Compound  Theory  Remark  Result
surface reaction CF2O_ads → CF2_ads + O_ads on single-crystal Ru(0001)  harmonic transition-state theory on rev-vdW-DF2  this method missed its lab check on barriers  log10 of the forward rate constant in s⁻¹ (200 °C) 5.7; log10 of the forward rate constant in s⁻¹ (300 °C) 7.1; log10 of the forward rate constant in s⁻¹ (400 °C) 8.0; log10 of the backward rate constant in s⁻¹ (300 °C, per site at unit coverages) 1.7; log10 of the reaction probability per collision from the gas (300 °C) -2.5
the reaction MoO(OH)Br2* → MoOBr2* + OH* on Mo(111)  harmonic transition-state theory on RPBE//rev-vdW-DF2  -  log10 of the forward rate constant in s⁻¹ (200 °C) 10.7; log10 of the forward rate constant in s⁻¹ (300 °C) 11.1; log10 of the forward rate constant in s⁻¹ (400 °C) 11.4; log10 of the backward rate constant in s⁻¹ (300 °C, per site at unit coverages) 5.7